{"formula": "Fe3Ga2", "sg": "R-3m", "case": "(10-11) surface, 10.1 Å film", "xc": "r2SCAN", "remark": "doubtful: it includes the strain energy of another functional's geometry", "surface energy γ [J/m²]": 1.61}
{"formula": "orthorhombic Ta₅Ru₆Pt", "sg": "Immm, No. 71", "xc": "MACE-MPA-0 (machine-learned potential)", "incompressibility [GPa]": 271}
{"formula": "trigonal niobium monosulfide", "sg": "P-3m1, No. 164", "xc": "rev-vdW-DF2", "density of states within about 0.4 eV of the Fermi energy [states/eV per atom]": 0.626}
{"formula": "HfTa3Pt4Si4", "sg": "Pm", "xc": "r2SCAN+SOC", "density of states within about 0.4 eV of the Fermi energy [states/eV per atom]": 0.464, "E_mix (ref. HfPtSi and TaPtSi, both Pnma) [meV atom⁻¹]": 4.972}
{"formula": "Mg₃AuAg₂", "case": "(101) slab, thickness ≈ 9 Å, indexed as {310} in the underlying cubic cell", "xc": "r2SCAN", "vacuum work function [eV]": 3.66}
{"formula": "monoclinic Cs₄Sn₂Br₃ClI₄", "sg": "C2/m, No. 12", "xc": "PET-OMAD-S+D3(BJ) (machine-learned potential)", "isotropic aggregate VS [km s⁻¹]": 1.029, "Debye characteristic temperature from elastic data [K]": 100.0}
{"formula": "monoclinic Cs₄Pb₃GeSb₄", "sg": "Cm, No. 8", "xc": "PET-MAD-S 1.6+D3(BJ) (machine-learned potential)", "GH [GPa]": 12.70, "Hill-averaged Young's modulus [GPa]": 31.77, "maximum zone-centre phonon frequency ω_max of the modelled cell [1/cm]": 171.4, "E_mix (ref. CsGeSb and CsPbSb, both P63mc) [meV atom⁻¹]": 13.75, "polycrystalline Poisson's ratio ν (Hill average)": 0.251, "longitudinal sound velocity vl (polycrystalline) [km s⁻¹]": 2.569}
{"formula": "TaMoS2Se2", "sg": "P2/m", "case": "sheet, 2 layers", "xc": "HSEsol", "density of states within about 0.2 eV of the Fermi energy [states/eV per atom]": 0.327}
{"formula": "monoclinic ThZrTiO₆ (0 1 0) surface", "sg": "Cm, No. 8", "case": "7.8 Å thick film", "xc": "HISS", "calculated minimum direct energy gap [eV]": 5.878}
{"formula": "tetragonal TaPtZn₂ (1 1 0) surface", "sg": "P4mm, No. 99", "case": "8.0 Å thick film", "xc": "r2SCAN", "average nearest-neighbor distance [Å]": 2.623, "film thickness measured between the outermost atomic centers [Å]": 6.839, "closest atom–atom distance [Å]": 2.588}
{"formula": "Ca3TlN", "sg": "Pm-3m", "case": "neutral Ca-on-Tl antisite, 40-atom cell", "xc": "rMS-RPBEl", "remark": "doubtful", "density of states within about 0.4 eV of the Fermi energy [states/eV per atom]": 0.597}
{"formula": "tetragonal CuHg₂GaSe₄", "sg": "I-42m, No. 121", "case": "substitutional Na on the Hg site (NaHg), 1 out of 8", "xc": "LDA", "remark": "doubtful: it includes the strain energy of another functional's geometry", "substitution energy E_sub [eV]": -0.86}
{"formula": "TaRuCo", "sg": "P63/mmc", "case": "(10-10) surface, 7.3 Å film", "xc": "PBEsol", "surface energy γ [J/m²]": 2.88}
{"formula": "YAlO3", "sg": "Pnma", "case": "Ta substituting for Y, 1 in 8", "xc": "r2SCAN", "substitution energy E_sub [eV]": 6.72}
{"formula": "alpha-PbO2-type manganese(II) fluoride", "case": "substitutional Co on the Mn site (CoMn), 1 out of 8", "xc": "PBEsol", "total magnetic moment per cell [Bohr magnetons]": 2, "maximum local spin moment [Bohr magnetons]": 4.271}
{"formula": "cubic ZrPtZnIn (1 1 0) surface", "sg": "F-43m, No. 216", "case": "6.9 Å thick film", "xc": "HSE06", "remark": "doubtful: it includes the strain energy of another functional's geometry", "surface energy γ [J/m²]": 1.12}
{"formula": "tetragonal Y₃Ru₂Zn (1 0 1) surface", "sg": "P4/mmm, No. 123", "case": "12.9 Å thick film", "xc": "r2SCAN", "density of states within about 0.2 eV of the Fermi energy [states/eV per atom]": 0.592}
{"formula": "tetragonal RuPtNi₂Al₄", "sg": "P4/mmm, No. 123", "case": "neutral Ni-site vacancy (VNi) (site 1 of 2), 32 atoms/cell", "xc": "AM05", "density of states within about 0.4 eV of the Fermi energy [states/eV per atom]": 0.377}
{"formula": "chalcopyrite silver indium sulfide", "sg": "I-42d, No. 122", "xc": "B1WC", "calculated maximum gap around the Fermi energy [eV]": 1.297, "calculated energy separation between the highest filled and lowest empty states [eV]": 1.297, "measured": "band gap 1.87 eV (chalcopyrite, 300 K)"}
{"formula": "hexagonal manganese diboride", "sg": "P6/mmm, No. 191", "case": "neutral Mn-site vacancy (VMn), 24-site supercell, μ_Mn at the Mn-rich limit", "xc": "r2SCAN", "remark": "doubtful: it includes the strain energy of another functional's geometry", "energy of formation [eV]": 1.39}
{"formula": "cubic InNiGe (1 1 0) surface", "sg": "F-43m, No. 216", "case": "8.4 Å thick film", "xc": "PBEsol", "density of states within about 0.2 eV of the Fermi energy [states/eV per atom]": 0.617}
{"formula": "ScGe2TaO8", "sg": "I-4m2", "case": "N substituting for O (site 1 of 2), 1 in 32", "xc": "SOGGA", "remark": "doubtful: it includes the strain energy of another functional's geometry", "substitution energy E_sub [eV]": 4.85}
{"formula": "tetragonal TiTaNb (1 0 0) surface", "sg": "I4mm, No. 107", "case": "6.5 Å thick film", "xc": "r2SCAN", "calculated VBM–CBM gap [eV]": 0.00}
{"formula": "tetragonal Ti₉ZnIn₂", "sg": "P4/mmm, No. 123", "case": "neutral Ti-site vacancy (VTi) (site 3 of 4), 24 atoms/cell", "xc": "r2SCAN", "avg. 1NN radial relaxation around the defect (+ outward, − inward) [Å]": 0.022, "maximum atomic displacement in the host lattice [Å]": 0.093}